| compound | theory | result |
|---|---|---|
| film of V3Si(110) (Pm-3n) on CdS(11-20) (P6_3mc) | r2SCAN+rVV10 | shortest nearest-neighbour distance across the interface 2.28 Å; interface dipole Δ -0.620 eV |
| film of Pt(111) (Fm-3m) on Si2N2O(100) (Cmc2_1) | r2SCAN+rVV10 | shortest nearest-neighbour distance across the interface 2.05 Å |